- monoclinic Be₂BrCl₃ (No. 8): rev-vdW-DF2 computed band gap Eg 5.87 eV
- monoclinic GaAl₅N₆ (No. 8), Hᵢ⁰ center, 36-site supercell, all Δμ = 0 relative to the elemental phases: MACE-MPA-0+D3(BJ) (machine-learned potential) E_form 1.57 eV
- RuNiSi₂, (110) thin film, around 8 angstroms thick, outermost ruthenium swapped out for vanadium: DFT (PBEsol) magnetization M 0.20 Bohr magnetons per atom
- monoclinic CuGaW₂O₈ (No. 3): DFT (PBEsol) a 4.598 Å, length of lattice vector b 5.635 Å, c 4.923 Å
- orthorhombic TiTa₃NbC₅ (No. 44): PET-OMat-S (machine-learned potential) enthalpy of formation -0.70 eV per atom
- tetragonal IrPtO₄(1 0 0) (No. 113), thickness t = 4.6 Å: DFT (PBE) E_vac − EF 6.44 eV
- hexagonal Fe₁₂SnPbBi₂ (No. 187): r2SCAN meta-GGA (remark: doubtful: it includes the strain energy of another functional's geometry) enthalpy of formation 0.24 eV per atom
- rhombohedral Li₂GeWO₆ (No. 148): DFT (PBE) Debye temperature derived from elastic moduli 643.5 K